First-principles data

Task: estimate the SCAN result for ordered In0.5Ga0.5AlS3 [No. 146].
Answer: computed band gap 2.2 eV

Q: What does DFT-PBEsol give for Pb3ZrTi2O9 [No. 65] (at 5 gigapascals)?
A: The mean electron effective mass is 0.66 electron masses.

Q: What does DFT-PBE give for tetragonal lanthanum oxychloride (under biaxial strain of +1.5% in the (100) plane)?
A: The computed smallest direct gap is 4.112 eV.

Q: What does HSE06@PBE give for PbCdSe2 [No. 160]?
A: The computed band gap is 1.4 eV.

Task: estimate the PET-OMAD-S (machine-learned potential) result for ordered Cd0.4Zn0.6S0.8Se0.2 [No. 160].
Answer: bulk modulus 65 GPa

Task: estimate the DFT (LDA) result for YInSnMoS8 [No. 119].
Answer: volume 24 Å³ per atom

Q: What does DFT-r2SCAN give for hexagonal Na3Sb [P63/mmc] (at 0.5 GPa)?
A: The computed band gap is 1.1 eV.
As measured, Na3Sb (hexagonal, P63/mmc) has a band gap of 1.1 eV (n-type photocathode).

Task: estimate the PET-OMAD-S (machine-learned potential) result for WMoSi4 [Cmmm] (+3% biaxial strain in the (100) plane, other dimensions held) (remark: without LO-TO splitting).
Answer: highest zone-center phonon frequency 376 cm⁻¹

Task: estimate the DFT-r2SCAN result for V4AlTe8 [F-43m].
Answer: largest spin moment on one atom 1.886 μB

Task: estimate the HSE06@PBE result for MoSeTe [No. 156].
Answer: computed band gap 0.6 eV

Task: estimate the SevenNet-0 (machine-learned potential) result for Pb2HfSnO6 [Pmm2] (remark: without LO-TO splitting).
Answer: highest zone-center phonon frequency 691 cm⁻¹

Q: What does PET-MAD-S 1.6 (machine-learned potential) give for ordered In0.75Ga0.25Te0.5Se0.5 [No. 5] (under biaxial strain of +1.5% in the (010) plane)?
A: The volume is 31 Å³ per atom.